First-principles data

hydroxylated (001) surface of anatase TiO2 with 4.7 terminal OH groups per nm², Ti atom (in C11H18OTi; bonded to O and 5 C, and to 2 O of the surface) of the adsorbed product of the step O-H* + O-Ti(C5Me5)(OMe)2* → (O)2Ti(C5Me5)(OMe)* + MeOH (earlier: Ti(C5Me5)(OMe)3 binds at O-H and loses OMe as MeOH), adsorption density 0.78 nm⁻²
functional: PBEsol ΔSCF on r²SCAN+rVV10 geometries
remark: its lab check passed, but had no case like this; the real surface's full reconstruction is left out; its calibration, in a metal, may not carry over; the product may have lower forms; less sure for a transition metal in a compound
Ti 2p3/2 BE (vs. E_vac of the adsorbate-free surface, one-point calibration to experiment): 461.96 eV

clean TiN(100), surface Ti atom (bonded to 5 N, and to O of the adsorbate; 0.1 Å above the adsorbate-free surface's top heavy atom; one of 2 alike) beside intact adsorbed SO2, adsorption density 0.86 nm⁻²
functional: PBEsol ΔSCF on r²SCAN+rVV10 geometries
remark: its lab check passed, but had no case like this; its calibration, in a metal, may not carry over
binding energy of the Ti 2p3/2 photoemission line (zero at the Fermi level, calibrated using one measured line): 455.25 eV

bare C54-TiSi2(001), surface Ti atom (bonded to 8 Si, and to P of the adsorbate; level with the adsorbate-free surface's top heavy atom) beside reacted PCl3 (split into P (on Si and Ti) and 3 × Cl (on Ti)), coverage 0.64 per nm²
functional: RPBE ΔSCF on r²SCAN+rVV10 geometries
remark: its lab check passed, but had no case like this; the thin slab distorts; the surface is metastable, as it has a lower form; its calibration, in a metal, may not carry over; other products may be lower
binding energy of the Ti 2p3/2 photoemission line (zero at the Fermi level, calibrated using one measured line): 453.83 eV

adsorbate-free Ti(0001), surface Ti atom (bonded to H and 9 Ti; 0.1 Å below the adsorbate-free surface's top heavy atom) beside reacted iPrOH (split into C3H7O (on Ti) and H (on Ti)), adsorption density 0.84 nm⁻²
functional: RPBE ΔSCF on r²SCAN+rVV10 geometries
remark: its lab check passed, but had no case like this; other products may be lower
binding energy of the Ti 2p3/2 photoemission line (zero at the Fermi level, calibrated using one measured line): 453.63 eV
Ti 2p3/2 binding energy shift relative to the substrate peak: -0.11 eV

metal-insulator-metal stack of monoclinic (010) HfO2 with (001) TiN electrodes and an additional oxygen dose of 7.5 × 10¹⁴ atoms/cm², Ti atom (bonded to 4 N at 1.93 to 2.19 Å and 1 C at 2.08 Å; bonded to the added C; 0.3 Å into the electrode from the electrode's outer plane) at C on O's site (1.0 Å outside the electrode's outer plane) in a stack
functional: LAK ΔSCF on r²SCAN geometries
remark: atoms' shifts narrowly missed their lab check; one small model of the interface; includes a wider rearrangement of the stack; atoms move off their sites
Ti 2p3/2 CEBE (zero at E_F, scale calibrated to one measured line): 455.30 eV
Ti 2p core-level shift relative to the mean binding energy inside the defect-free electrode: 0.28 eV